{"formula": "beta-silver cadmium iodide", "sg": "I-42m, tetragonal", "xc": "HLE16", "calculated band gap [eV]": 3.29}
{"formula": "monoclinic Ta4Zr2C5Si", "sg": "Pm, monoclinic", "xc": "r2SCAN", "density of states within about 0.4 eV of the Fermi level [states/eV per atom]": 0.292}
{"formula": "monoclinic Zn6S5Te", "sg": "C2, monoclinic", "xc": "PET-OMAD-S (machine-learned potential)", "lowest optical phonon at the zone centre (negative if imaginary) [cm⁻¹]": 69.92}
{"formula": "CoNi4Al5", "sg": "C2/m", "xc": "r²SCAN+rVV10", "volume [Å³ per atom]": 11.6}
{"formula": "rhombohedral Ga4NiPd3", "sg": "R3, rhombohedral", "case": "Zn_Ga defect (next to 6 Ga, 1 Ni and 6 Pd), 25% Zn-doped", "xc": "MS0", "density of states within about 0.4 eV of the Fermi level [states/eV per atom]": 0.416}
{"formula": "Heusler InAu2Pr", "xc": "LDA", "calculated band gap [eV]": 0.00}
{"formula": "AsSeCl", "case": "neutral As_Se defect in a sheet, periodic cell with 36 atoms", "xc": "PBEsol", "remark": "doubtful", "work function [eV]": 5.51}
{"formula": "monoclinic ordered BeMg2Te1.5SeS0.5", "sg": "Cm, monoclinic", "xc": "HSE06", "hole mass (harmonic mean over directions) [m_e]": 0.470, "energy of mixing from BeMg2Te2Se and BeMg2SeS2 in the Cm structure [meV/atom]": -5.254}
{"formula": "orthorhombic ZnCd2SSe2", "sg": "Cmc21, orthorhombic", "case": "Mg_Zn defect, on 1 of 6 sublattice sites", "xc": "PBEsol", "calculated widest gap near the Fermi level [eV]": 0.967, "calculated gap between filled and empty levels [eV]": 0.967}
{"formula": "tetragonal Pt4MgCa2Si3", "sg": "P-4m2, tetragonal", "case": "neutral V_Si defect (5-fold site), periodic cell with 30 atoms", "xc": "PBEsol", "density of states within about 0.4 eV of the Fermi level [states/eV per atom]": 0.506}
{"formula": "monoclinic NiCo2Se4", "sg": "C2/m", "case": "(001) surface, 15.8 Å film", "xc": "r2SCAN", "surface energy [J/m²]": 1.28}
{"formula": "orthorhombic AgSr2GeSi2", "sg": "Fmmm, orthorhombic", "case": "C_Si defect, on 1 of 8 sublattice sites", "xc": "PBEsol", "density of states within about 0.4 eV of the Fermi level [states/eV per atom]": 0.254}
{"formula": "tetragonal Ni4ScMg3 (110)", "sg": "P4/mmm, tetragonal", "case": "6.5 Å thick", "xc": "MACE-MPA-0 (machine-learned potential)", "surface energy [J/m²]": 1.18}
{"formula": "cubic K2RbP (110)", "sg": "Fm-3m, cubic", "case": "16.8 Å thick", "xc": "LDA", "ionization energy [eV]": 2.68}
{"formula": "tetragonal Co2RuScC", "sg": "P4/mmm, tetragonal", "xc": "LDA (VWN)", "density of states within about 0.4 eV of the Fermi level [states/eV per atom]": 0.660, "spin polarisation near the Fermi level [%]": -15.14, "largest spin moment on one atom [μB]": 0.363}
{"formula": "monoclinic Al2InSc3N6", "sg": "C2/m, monoclinic", "case": "neutral V_Al defect, periodic cell with 36 atoms", "xc": "HSE06", "calculated widest gap near the Fermi level [eV]": 2.673, "calculated gap between filled and empty levels [eV]": 0.000}
{"formula": "cubic ZnRh2Ge", "sg": "Fm-3m, cubic", "case": "neutral V_Ge defect, supercell size: 32 atoms, reference: pure elements", "xc": "OFR2", "remark": "doubtful: it includes the strain energy of another functional's geometry", "formation energy [eV]": 0.89}
{"formula": "monoclinic NaSeAsS", "sg": "Cc, monoclinic", "case": "neutral V_As defect, supercell size: 32 atoms, reference: pure elements", "xc": "LDA", "remark": "doubtful: it includes the strain energy of another functional's geometry", "formation energy [eV]": 1.84}
{"formula": "chalcopyrite silver aluminium telluride", "case": "Hf_Ag defect, on 1 of 10 sublattice sites", "xc": "HSE06", "calculated widest gap near the Fermi level [eV]": 1.005, "net spin moment of the cell [μB]": 1, "largest spin moment on one atom [μB]": 1.070, "measured": "undoped AgAlTe2 (chalcopyrite, I-42d): band gap = 2.35 eV"}
{"formula": "tetragonal In3WTi4", "sg": "P4/mmm, tetragonal", "case": "neutral V_W defect, supercell size: 32 atoms, reference: pure elements", "xc": "PBEsol", "formation energy [eV]": 1.97}
{"formula": "orthorhombic WTiSi", "sg": "Pnma, orthorhombic", "xc": "optB88-vdW", "density of states within about 0.4 eV of the Fermi level [states/eV per atom]": 0.482}
{"formula": "tetragonal AuCa2Sr (110)", "sg": "P4mm, tetragonal", "case": "5.3 Å thick", "xc": "HSE12s+SOC", "remark": "doubtful: it includes the strain energy of another functional's geometry", "surface energy [J/m²]": 0.45}
{"formula": "orthorhombic ScLuS2Br2", "sg": "Pmm2, orthorhombic", "case": "ultrathin sheet, 2 monolayers", "xc": "MACE-MPA-0+D3(BJ) (machine-learned potential)", "cleavage energy [J/m²]": 0.28}
{"formula": "monoclinic CsH4MnO2F4", "sg": "C2/c, monoclinic", "case": "neutral V_F defect (site 2 of 2), supercell size: 24 atoms, reference: pure elements", "xc": "PBEsol", "formation energy [eV]": 3.56}